{"compound": "Nd₂PdO₄", "space_group": "#139", "experiment": "density = 7.654 g/cm³ (X-ray density, X-ray powder diffraction)", "method": "r²SCAN", "ρ [g/cm³]": 7.68, "DOS at EF [per eV per atom]": 0.347}
{"compound": "CoPt3O6", "space_group": "Cmmm", "method": "r2SCAN+U", "bulk modulus B0 [GPa]": 221}